Calculated properties

Q: What does DFT-PBE give for the (001) surface of NiO in Fm-3m (12.6 Å film) (remark: not the ground state)?
A: The electron work function is 4.30 eV.
In experiments on NiO (Fm-3m), the work function is 4.87 eV (Richardson constant A = 9.1e-2 A/cm2/K2, thermionic emission).

Task: estimate the DFT-PBEsol result for the (11-20) surface of ThAg2 in P6/mmm (9.6 Å film).
Answer: electron work function 3.86 eV

Q: What does DFT-PBEsol give for a freestanding sheet of 1T-titanium diselenide (thickness of 2 layers)?
A: The electron work function is 5.41 eV.

Q: What does DFT-PBE give for a (100) slab of VCoNiSi6 in I4mm (7.2 Å thin film)?
A: The electron work function is 4.61 eV.